Computed values

| crystal | symmetry | case | functional | remark | γ_surf [J m⁻²] |
|---|---|---|---|---|---|
| Nb4V12SiB9 | P4/mcc, tetragonal | (001) facet | r²SCAN | - | 3.02 |
| CdAlSbSe | Cc, monoclinic | (20-1) facet | r²SCAN+rVV10 | - | 0.56 |
| MnRhGa | P3m1, trigonal | (01-13) facet | r²SCAN | - | 1.49 |
| Co4As11Te | Cm, monoclinic | (001) facet | r²SCAN | - | 0.88 |
| LaFe3O6 | C2, monoclinic | (11-1) facet | r²SCAN | - | 0.78 |
| SrCaAu2As2 | Pnnm, orthorhombic | (031) facet | r²SCAN+rVV10 | - | 0.92 |
| YScO2 | R-3m, rhombohedral | (10-11) facet | r²SCAN | - | 1.19 |
| La2Co3CuGe4 | P-4m2, tetragonal | (103) facet | r²SCAN | - | 1.09 |
| LiMg2Fe3O4(BO3)2 | Pbam, orthorhombic | (001) facet | r²SCAN+U | may be polar | 1.38 |
| Ni2SbTe | P-6m2 | (10-10) surface, no spin | r²SCAN | - | 0.63 |
| Mn2Al5 | P6_3/mmc, hexagonal | (10-10) facet | r²SCAN | - | 1.60 |
| Mn4Al11 | P-1, triclinic | (011) facet | r²SCAN | - | 1.47 |
| GaSe | I-4, tetragonal | (130) facet | r²SCAN+rVV10 | - | 0.56 |
| Mo2O3 | P4/mbm, tetragonal | (110) facet | r²SCAN | - | 0.50 |
| LiNd2RuO6 | P2_1/c, monoclinic | (011) facet | r²SCAN | - | 1.11 |
| Cs6MgSc4TiS12 | P2/m, monoclinic | (10-1) facet | r²SCAN | - | 0.26 |
| Ra4Bi2O9 | P-1, triclinic | (02-1) facet | r²SCAN | - | 0.52 |
| LiSc2S3 | P-3m1 | (0001) surface | r²SCAN | - | 0.47 |
| Na2Ti2NbTe5 | Pmm2, orthorhombic | (021) facet | r²SCAN | - | 0.43 |
| Fe3TcO8 | C2, monoclinic | (111) facet | r²SCAN | may be polar | 0.51 |
| Zn3Fe2SiS8 | P2_1, monoclinic | (30-1) facet | r²SCAN | - | 0.49 |
| Heusler Co2FeGe | - | (331) facet | r²SCAN | - | 2.23 |
| AlO(NO3) | P63/m | (10-10) surface | r²SCAN | - | 0.34 |
| Cs15Au16 | Pmm2, orthorhombic | (010) facet | r²SCAN | - | 0.19 |